Q: What does ωB97X-D3(BJ) give for the gas-phase oxidative addition WCp2 + N2H4 → W(NH2)2Cp2?
A: The Hirshfeld charge on the W in the first reactant is 0.20 e, the N-N distance (reacting bond in the second reactant) is 1.42 Å, the N-N Mayer bond order (reacting bond in the second reactant) is 1.08 and the Hirshfeld charge on the N at the reaction site in the second reactant is -0.23 e.